Simulation summary

Task: estimate the DD-PBE0 on HSE06 geometries result for Ge on C's site next to a vacancy of C in C [Fd-3m] (charge -1, spin 1/2, about C2h symmetry, nucleus: C with 4 C at 1.53 to 1.55 Å, 2.44 Å from the atom with the most spin, mean of 4 alike).
Answer: isotropic ¹³C hyperfine coupling constant 6.81 MHz, dipolar ¹³C hyperfine coupling constant T (A∥ = a_iso + 2T) 1.81 MHz and atomic spin population (Voronoi partitioning) 0.012 electrons

Task: estimate the PBEsol on HSE06 geometries result for O on C's site next to Si on C's site in 4H-SiC [P63mc] (4H polytype, charge +1, spin 1/2, on the hexagonal site of C and the quasi-cubic site of C, about Cs symmetry, nucleus: C with 4 Si at 1.88 to 1.89 Å, 4.64 Å from the atom with the most spin) (remark: this charge is never the stable one).
Answer: isotropic ¹³C hyperfine coupling constant 16.4 MHz, dipolar ¹³C hyperfine coupling constant T (A∥ = a_iso + 2T) 1.48 MHz and atomic spin population (Voronoi partitioning) 0.017 electrons